First-principles data

Formula & Space group & Functional & Result \\
\hline
monoclinic LaYPd$_{2}$ intermetallic & P2$_{1}$/m & r²SCAN & states at the Fermi level per eV per atom of its element (La 5d) 1.00; states at the Fermi level per eV per atom of its element (La 4f) 0.090; states at the Fermi level per eV per atom of its element (Y 4d) 0.77; states at the Fermi level per eV per atom of its element (Pd 4d) 0.11 \\
HfTi2Ni4As4 & Pm & r²SCAN & states at the Fermi level per eV per atom of its element (Hf 5d) 0.24; states at the Fermi level per eV per atom of its element (Ti 3d) 0.53; states at the Fermi level per eV per atom of its element (Ni 3d) 0.20; states at the Fermi level per eV per atom of its element (As 4s) 0.006; states at the Fermi level per eV per atom of its element (As 4p) 0.066 \\
monoclinic Hf$_{2}$Zr$_{3}$Ni$_{2}$ intermetallic & C2/m & r²SCAN & states at the Fermi level per eV per atom of its element (Hf 5d) 1.12; states at the Fermi level per eV per atom of its element (Zr 4d) 0.85; states at the Fermi level per eV per atom of its element (Ni 3d) 0.38 \\
cubic Zr$_{3}$NiAl$_{2}$C (zirconium nickel aluminum carbide) & Fd$\bar{3}$m & r²SCAN & states at the Fermi level per eV per atom of its element (Zr 4d) 0.64; states at the Fermi level per eV per atom of its element (Ni 3d) 0.32; states at the Fermi level per eV per atom of its element (Al 3p) 0.29; states at the Fermi level per eV per atom of its element (C 2p) 0.068 \\
tetragonal SrCa$_{2}$Cu$_{2}$ intermetallic & P4/mbm & r²SCAN & states at the Fermi level per eV per atom of its element (Sr 4d) 1.37; states at the Fermi level per eV per atom of its element (Ca 3d) 0.60; states at the Fermi level per eV per atom of its element (Cu 3d) 0.082 \\
monoclinic La$_{3}$Fe$_{2}$Si$_{4}$ (lanthanum iron silicide) & C2/m & r²SCAN & states at the Fermi level per eV per atom of its element (La 5d) 0.53; states at the Fermi level per eV per atom of its element (La 4f) 0.065; states at the Fermi level per eV per atom of its element (Fe 3d) 0.53; states at the Fermi level per eV per atom of its element (Si 3p) 0.16 \\
monoclinic Ca$_{3}$NiCu intermetallic & P2$_{1}$/m & r²SCAN & states at the Fermi level per eV per atom of its element (Ca 3d) 0.42; states at the Fermi level per eV per atom of its element (Ni 3d) 0.54; states at the Fermi level per eV per atom of its element (Cu 3d) 0.038 \\
orthorhombic Ba$_{3}$Au$_{2}$In$_{3}$ intermetallic & Cmcm & r²SCAN & states at the Fermi level per eV per atom of its element (Ba 5d) 0.64; states at the Fermi level per eV per atom of its element (Au 5d) 0.090; states at the Fermi level per eV per atom of its element (In 5s) 0.039; states at the Fermi level per eV per atom of its element (In 5p) 0.82 \\